Simulation summary

At the optB88-vdW//rev-vdW-DF2 level, the reaction AlH3(N(CH3)3)* → AlH2(N(CH3)3)* + H* on Ru(0001) precovered with 3.1 Me-amd per nm² (1.59 nm² cell, Me-amd: N,N'-dimethylacetamidinate) (remark: the same calculation in rev-vdW-DF2 missed its lab check on clean surfaces' barriers; the clean surface's cell may differ in width) shows a transition-state destabilization relative to the clean surface, both energies referenced to the gas (positive = less stable) of 1.91 eV.